Al12BaCd4S12Se8Te in Fmm2, orthorhombic / DFT (r2SCAN) / bulk modulus 30 GPa